Computed values

r2SCAN+rVV10 predicts that a free-standing 2D crystal of GeSe (biaxially strained in plane by +1.5%) has an E_vac − E_CBM of 3.51 eV. DFT-PBE gives a sheet of InS an E_vac − E_CBM of 4.65 eV. PBE+U gives a free-standing 2D crystal of Cl2Ni (biaxially strained in plane by +1.2%) an E_vac − E_CBM of 4.62 eV. HSE06@PBE predicts that a free-standing 2D crystal of PtS4Zr (uniaxially strained in-plane by +1%, normal to a shortest lattice vector) has an E_vac − E_CBM of 4.91 eV. DFT-PBEsol predicts that a free-standing 2D crystal of AlSbTe3 (remark: doubtful) has an E_vac − E_CBM of 4.28 eV. DFT-PBE predicts that a free-standing 2D crystal of OPb (biaxially strained in plane by +2%) has an E_vac − E_CBM of 2.16 eV. DFT-PBEsol gives a sheet of Sn3S2Te3Se (remark: doubtful) an E_vac − E_CBM of 5.35 eV. HSE06@PBE predicts that a free-standing 2D crystal of ordered GaSe0.5S0.5 (remark: doubtful) has an E_vac − E_CBM of 3.54 eV. DFT-HSE06 predicts that a free-standing 2D crystal of ordered Hf0.5Zr0.5SeTe0.75S0.25 (uniaxial strain εxx = +2%, x ∥ shortest lattice vector) (remark: doubtful: the step to a band edge, which was taken from another method's bands, may not hold here) has an E_vac − E_CBM of 4.99 eV. PBE0@PBE predicts that a sheet of BaIn2Te4 has an E_vac − E_CBM of 4.57 eV. DFT-PBE gives a free-standing 2D crystal of ordered Bi2S1.5Se1.5 an E_vac − E_CBM of 5.24 eV. PBE+D3 gives a free-standing 2D crystal of S2Sn (biaxially strained in plane by +1%) an E_vac − E_CBM of 5.26 eV.